Simulation summary

ordered HfGa0.5Al1.5 (#166) by PBEsol -> average volume per atom 16.7 A^3/atom
Al3PAs2 (#186) by HSE06 -> calculated E_g (direct) 2.661 eV
W3V2 (#166) by PBEsol -> bulk modulus B 273 GPa
AuZrGe2 (#129), on the lattice of ZrCuGe2 by r2SCAN (remark: without LO-TO splitting) -> highest Γ-point phonon frequency 258 1/cm
Al2ScYN4 (#99) by MACE-MPA-0 (machine-learned potential) -> formation enthalpy -1.34 eV/atom
CsAuMnTe2 (Cmme) by PBEsol (remark: not the ground state; doubtful) -> harmonic mean of the directional hole effective masses 0.843 mₑ
Ti2AuC (R3m) by HSE06 (remark: without LO-TO splitting) -> highest Γ-point phonon frequency 646 1/cm
RbTaO3 (R-3) by MACE-MPA-0 (machine-learned potential) -> arithmetic mean of the Voigt and Reuss shear moduli 30.11 GPa, Young's modulus (Voigt–Reuss–Hill average) 77.64 GPa, C11 177.1 GPa, C12 90.00 GPa, C13 20.95 GPa, C33 56.35 GPa
barium metatantalate (#12) by PET-OMAD-S (machine-learned potential) -> arithmetic mean of the Voigt and Reuss shear moduli 43.88 GPa, Young's modulus (Voigt–Reuss–Hill average) 113.0 GPa, polycrystalline Poisson's ratio ν (Hill average) 0.287, longitudinal wave velocity of the polycrystalline aggregate 4.567 km s⁻¹, aggregate shear-wave velocity V_S 2.494 km s⁻¹, θ_D from elastic constants 331.7 K
ordered Cd0.25Hg0.75Te (#38) by LDA -> lowest zone-centre optic mode frequency (negative when imaginary) 19.11 1/cm
Zn5S2SeTe2 (#12) by HSE06 -> calculated energy band gap 0.00 eV
CrCoCu2O4 (#12) by MGGAC (remark: doubtful: the run may have ended in a false, metastable or unconverged electronic or spin state) -> magnetization M 0.25 Bohr magnetons per atom